Simulation summary

When a (010)-oriented surface of CoCuSi2 (Pmc2_1, orthorhombic) (17.3 Å slab) is calculated with GGA-PBE, the mean nearest-neighbor separation is 2.313 Å, the distance between the top and bottom atomic planes of the slab is 16.03 Å and the shortest interatomic distance d_min is 2.260 Å.

We ran GGA-PBEsol on a sheet of Mo2Se3Te and found that its mean nearest-neighbor separation is 2.546 Å, its vertical height h between the lowest and highest atoms is 3.548 Å, its unit cell dimension a is 3.324 Å, its cell length b is 5.745 Å and its average distance from Se to its 3 nearest neighbors is 2.519 Å.

We ran GGA-PBEsol on a (100)-oriented surface of ordered AlP0.2As0.8 (I-4, tetragonal) (13.4 Å slab) and found that its mean nearest-neighbor separation is 2.420 Å, its distance between the top and bottom atomic planes of the slab is 12.64 Å and its shortest interatomic distance d_min is 2.375 Å.

We ran LDA on a (001)-oriented surface of ZnSnO3 (C2/m, monoclinic) (11.6 Å slab) and found that its mean nearest-neighbor separation is 1.929 Å, its distance between the top and bottom atomic planes of the slab is 10.47 Å and its shortest interatomic distance d_min is 1.854 Å.

When a free-standing 2D crystal of MgGeBr6 (R3, rhombohedral) (2 layers thick) is calculated with PBE+D3(BJ), the mean nearest-neighbor separation is 2.534 Å, the vertical height h between the lowest and highest atoms is 9.159 Å and the average spacing between adjacent layers is 6.200 Å.

We ran GGA-PBE on a (100)-oriented surface of TiVW2N2 (Imm2, orthorhombic) (4.2 Å slab) and found that its mean nearest-neighbor separation is 2.088 Å, its distance between the top and bottom atomic planes of the slab is 2.806 Å and its shortest interatomic distance d_min is 2.057 Å.

When a (001)-oriented surface of CdBiS2Cl (Pnma, orthorhombic) (18.8 Å slab) is calculated with GGA-PBEsol, the mean nearest-neighbor separation is 2.571 Å, the distance between the top and bottom atomic planes of the slab is 17.32 Å and the shortest interatomic distance d_min is 2.459 Å.

When a (11-20)-oriented surface of Na3YCl6 (R-3, rhombohedral) (3.5 Å slab) is calculated with GGA-PBEsol, the mean nearest-neighbor separation is 2.636 Å, the distance between the top and bottom atomic planes of the slab is 5.061 Å and the shortest interatomic distance d_min is 2.588 Å.

When the (100) surface of YSc4N5 (C2/m) (4.7 Å film) is calculated with GGA-PBE, the mean nearest-neighbor separation is 2.035 Å, the distance between the top and bottom atomic planes of the slab is 3.270 Å and the shortest interatomic distance d_min is 1.992 Å.

When a free-standing 2D crystal of GeBi2Te4 (R-3m, rhombohedral) (layer number N = 1) is calculated with rVV10, the mean nearest-neighbor separation is 3.080 Å, the vertical height h between the lowest and highest atoms is 11.21 Å and the unit cell dimension a is 4.404 Å.

When a sheet of CdTeMoO6 (P-421m) (2 layers) is calculated with PBE+D3(BJ), the mean nearest-neighbor separation is 1.877 Å, the vertical height h between the lowest and highest atoms is 17.02 Å and the average spacing between adjacent layers is 9.125 Å.

We ran r²SCAN on a (110)-oriented surface of GaSb (6.5 Å slab) and found that its mean nearest-neighbor separation is 2.650 Å, its distance between the top and bottom atomic planes of the slab is 4.854 Å and its shortest interatomic distance d_min is 2.639 Å.

When a (100)-oriented surface of Nb2WRuN3 (Imm2, orthorhombic) (10.5 Å slab) is calculated with GGA-PBEsol, the mean nearest-neighbor separation is 2.071 Å, the distance between the top and bottom atomic planes of the slab is 8.979 Å and the shortest interatomic distance d_min is 1.969 Å.

When a (11-20)-oriented surface of Li4Ag2InBi (R3m, rhombohedral) (11.6 Å slab) is calculated with GGA-PBEsol, the mean nearest-neighbor separation is 2.730 Å, the distance between the top and bottom atomic planes of the slab is 9.971 Å and the shortest interatomic distance d_min is 2.662 Å.

When a sheet of InGaSSe (R3m) (4 layers) is calculated with PBE+D3(BJ), the mean nearest-neighbor separation is 2.508 Å, the vertical height h between the lowest and highest atoms is 29.02 Å and the average spacing between adjacent layers is 8.003 Å.

We ran GGA-PBE on a (111)-oriented surface of Cu3Au-type MnNi3 (8.2 Å slab) and found that its mean nearest-neighbor separation is 2.485 Å, its distance between the top and bottom atomic planes of the slab is 6.311 Å and its shortest interatomic distance d_min is 2.477 Å.

When the (11-20) surface of BiSb (R3m) (6.7 Å film) is calculated with GGA-PBEsol, the mean nearest-neighbor separation is 2.855 Å, the distance between the top and bottom atomic planes of the slab is 4.223 Å and the shortest interatomic distance d_min is 2.756 Å.

When a (010)-oriented surface of Na2ZnGeO4 (C2/m, monoclinic) (4.5 Å slab) is calculated with GGA-PBE, the mean nearest-neighbor separation is 1.957 Å, the distance between the top and bottom atomic planes of the slab is 3.769 Å and the shortest interatomic distance d_min is 1.724 Å.

We ran r2SCAN+D3(BJ) on a sheet of SiS2 (P42/nmc) (1 layer) and found that its mean nearest-neighbor separation is 2.146 Å, its vertical height h between the lowest and highest atoms is 2.678 Å and its unit cell dimension a is 3.353 Å.

When the (100) surface of InAl2AsSb2 (I-4m2) (6.4 Å film) is calculated with LDA, the mean nearest-neighbor separation is 2.586 Å, the distance between the top and bottom atomic planes of the slab is 5.063 Å and the shortest interatomic distance d_min is 2.442 Å.

We ran GGA-PBEsol on a (001)-oriented surface of Mo2C (Pbcn, orthorhombic) (7.8 Å slab) and found that its mean nearest-neighbor separation is 2.059 Å, its distance between the top and bottom atomic planes of the slab is 6.321 Å and its shortest interatomic distance d_min is 2.030 Å.

We ran GGA-PBE on a (100)-oriented surface of Mo2Ga5 (P4/mbm, tetragonal) (13.7 Å slab) and found that its mean nearest-neighbor separation is 2.652 Å, its distance between the top and bottom atomic planes of the slab is 12.91 Å and its shortest interatomic distance d_min is 2.551 Å.

We ran GGA-PBEsol on the (010) surface of Ga2InP2As (Imm2) (18.0 Å film) and found that its mean nearest-neighbor separation is 2.399 Å, its distance between the top and bottom atomic planes of the slab is 16.66 Å and its shortest interatomic distance d_min is 2.351 Å.

When a (11-20)-oriented surface of ordered PbS0.5Se0.5 (R-3m, rhombohedral) (6.5 Å slab) is calculated with GGA-PBE, the mean nearest-neighbor separation is 2.940 Å, the distance between the top and bottom atomic planes of the slab is 4.316 Å and the shortest interatomic distance d_min is 2.895 Å.

We ran GGA-PBE on a (001)-oriented surface of IrCo2 (C2/c, monoclinic) (10.4 Å slab) and found that its mean nearest-neighbor separation is 2.525 Å, its distance between the top and bottom atomic planes of the slab is 8.335 Å and its shortest interatomic distance d_min is 2.500 Å.

We ran GGA-PBEsol on a (11-20)-oriented surface of Na2Li2TeSe (R3m, rhombohedral) (11.8 Å slab) and found that its mean nearest-neighbor separation is 2.745 Å, its distance between the top and bottom atomic planes of the slab is 10.10 Å and its shortest interatomic distance d_min is 2.552 Å.

We ran GGA-PBEsol on TlGaAl2 (P2/m) (remark: doubtful) and found that its mean nearest-neighbor separation is 3.001 Å.

We ran GGA-PBEsol on a (001)-oriented surface of In (I4/mmm, tetragonal) (8.6 Å slab) and found that its mean nearest-neighbor separation is 3.264 Å and its distance between the top and bottom atomic planes of the slab is 6.543 Å.

When a (100)-oriented surface of Sr2ZrTiO6 (I4/m, tetragonal) (11.4 Å slab) is calculated with GGA-PBE, the mean nearest-neighbor separation is 2.057 Å, the distance between the top and bottom atomic planes of the slab is 10.53 Å and the shortest interatomic distance d_min is 1.772 Å.

We ran GGA-PBE on a (001)-oriented surface of RhSi (P2_1/c, monoclinic) (7.7 Å slab) and found that its mean nearest-neighbor separation is 2.415 Å, its distance between the top and bottom atomic planes of the slab is 5.661 Å and its shortest interatomic distance d_min is 2.394 Å.

We ran GGA-PBEsol on a (010)-oriented surface of FeB-type TiB (4.6 Å slab) and found that its mean nearest-neighbor separation is 2.012 Å, its distance between the top and bottom atomic planes of the slab is 3.132 Å and its shortest interatomic distance d_min is 1.733 Å.

When a (11-20)-oriented surface of ordered Sn0.5Ge0.5Se (R3m, rhombohedral) (4.1 Å slab) is calculated with GGA-PBE, the mean nearest-neighbor separation is 2.655 Å, the distance between the top and bottom atomic planes of the slab is 2.088 Å and the shortest interatomic distance d_min is 2.605 Å.